Compound; Symmetry; Theory; Valence-band spin splitting [meV]; Coefficient α of the SOC-induced valence-band spin splitting [eV Å]; Spin splitting of the conduction band [meV]; Linear spin-splitting coefficient of the conduction band [eV Å]
Ba2UO5; C2/c, #15; r2SCAN with spin–orbit coupling; 0.00; 0.00; 0.00; 0.00
LaZnB5O10; P2_1/c, #14; r2SCAN with spin–orbit coupling; 0.00; 0.00; 0.00; 0.00